## In1 S3 Sb1 [Pnma, orthorhombic]
PBEsol, with HSE06's band energies results
hole momentum relaxation time: 10 fs
thermopower magnitude at a hole density of 10¹⁸ cm⁻³ from the same model: 590 μV/K
hole density-of-states effective mass (HSE06 bands): 3.46 m₀
hole mobility weighted by the density-of-states effective mass to the power 3/2: 98 cm2/V·s